Calculated properties

Q: What does PBEsol give for PdPtGe (P63mc)?
A: The ΔEf is -0.5 eV/atom.

Task: estimate the DD-r2SCANH result for bismuth sulfide bromide (BiSBr) (P2₁/m) (under biaxial strain of -0.8% in the (100) plane).
Answer: computed band gap 2.5 eV
In the lab, unstrained BiSBr (Pnma) shows an optical gap of 1.96 eV (optical absorption).

Task: estimate the r²SCAN result for HfSc₃In₄ (I4/mmm).
Answer: computed band gap 0.0 eV

Q: What does optB88-vdW give for magnesium selenide (MgSe) (P4₂/mnm) (remark: without LO-TO splitting)?
A: The ω_max(Γ) is 308 cm-1.

Task: estimate the optB88-vdW result for SrCa₂As₂ (P-3m1) (+2.4% (0001) biaxial strain, out-of-plane dimension fixed).
Answer: energy difference ΔE with respect to the unstrained lattice 10.67 meV atom⁻¹ and average of the two in-plane principal stresses (tension taken as positive) 2.219 GPa

Task: estimate the SCAN+rVV10 result for LiMgHgAs (F-43m).
Answer: computed band gap 0.2 eV

Task: estimate the optB88-vdW result for V₂MoO₈ (Cmm2) (-2.25% uniaxial deformation along [010], cell otherwise fixed).
Answer: computed band gap 1.0 eV

Task: estimate the HSE06 result for YV2Ge2 (I4/mmm).
Answer: computed band gap 0.0 eV